Computed values

Compound, Symmetry, Case, Method, Remark, Result
Hf2Ga2Al, Fdd2, "(100) facet, 7.0 Å thick film", BLYP, -, density of states within about 0.2 eV of the Fermi energy 0.703 states/eV per atom
RbInPo, Cmcm, "(001) surface, 13.8 Å film", DFT (PBEsol), -, EA 2.99 eV
CrCdO6I, P312, -, r2SCAN+rVV10, not the ground state; doubtful: it includes the strain energy of another functional's geometry, E_form -1.29 eV/atom
Pb3Se2Te, P-3m1, "(11-20) surface, 4.4 Å film", hybrid DFT (HSE06), -, calculated bandgap energy 2.06 eV